Computed values

Q: What does r²SCAN give for SbSiTe3 [R-3] (temperature: 300, carriers: holes, doping: 19)?
A: The ε_inf specified in the AMSET settings is 15.1.